compound, symmetry, functional, me* [m_e]
orthorhombic Na₄Ag₂PSb, #38, MS1, 0.27
orthorhombic NaScH₄, #63, r2SCAN+D3(BJ), 1.01
tetragonal KAcSnPbSe₄, #119, TASK, 0.18
hexagonal Mg₆SeS₅, #189, r2SCAN, 0.42